Calculated properties

We ran PBEsol ΔSCF on r2SCAN+rVV10 geometries on a surface Zr atom (bonded to 6 O; 1.4 Å below the adsorbate-free surface's top heavy atom) beside intact adsorbed SiMe3(NMe2) on monoclinic ZrO2(-111) hydroxylated to 4.5 bridged OH groups/nm² (θ = 0.75 nm⁻²) (remark: its lab check passed, but had no case like this; its calibration, in a metal, may not carry over; a bond of the surface opens; less sure for a transition metal in a compound) and found that its Zr 3d5/2 XPS binding energy referred to the vacuum level of the surface before adsorption and calibrated to a single measured peak is 186.05 eV.